Fe$_{2}$Ir$_{2}$Rh$_{2}$Pt$_{3}$ in Cm | PBEsol+DMFT (remark: not the ground state) | maximum long-time d-shell magnetic moment in the paramagnetic phase: 2.344 Bohr magnetons | largest instantaneous d-electron local moment: 2.684 Bohr magnetons
La$_{2}$Ni$_{4}$P$_{3}$ in I-4m2, (100) face, thickness t = 7.9 Å | HSE06 | electronic density of states near the Fermi level (within about 0.2 eV): 0.427 states/eV per atom
Ge2SSe in Cm, neutral S vacancy (site 3 of 4), 48-atom cell | HSE06 | calculated occupied-unoccupied gap: 0.000 eV
Cd$_{2}$ZnTe$_{3}$ in C2 | HISS+SOC | calculated minimum direct band gap: 1.670 eV
CdSnO$_{3}$ in R-3c | r2SCAN | photon energy at which the absorption coefficient reaches 10 μm⁻¹: 3.343 eV | reflectivity R(λ = 589 nm): 15.01 % | n(589 nm): 2.264 | extinction coefficient k at 589 nm: 0.049 | n(193 nm): 2.311 | extinction coefficient k at 193 nm: 0.745
PtS$_{2}$ in R-3m, two-dimensional structure, thickness of 3 layers | TASK (remark: doubtful) | CBM effective mass: 0.40 m_0
Ba2Cu2Cr2TeS5 in Pm | SevenNet-0 (machine-learned potential) | shear modulus (VRH average): 22.09 GPa | E$_{Hill}$: 58.36 GPa | highest phonon frequency at q = 0 for the cell used in the calculation: 293.2 cm⁻¹ | ΔH$_{mix}$ relative to BaCuCrTe$_{3}$ (P21/m) and BaCuCrS$_{3}$ (P21/m): 42.83 meV atom⁻¹ | Hill-averaged Poisson ratio: 0.321 | aggregate compressional wave velocity V$_{P}$: 4.137 km/s
Ba$_{2}$Y$_{2}$Ge$_{2}$O in I4/mmm, (100) face, thickness t = 9.3 Å | r2SCAN | average nearest-neighbor distance ⟨d$_{NN}$⟩: 2.736 angstrom | slab thickness between the outermost nuclei: 7.935 angstrom | min. internuclear distance: 2.239 angstrom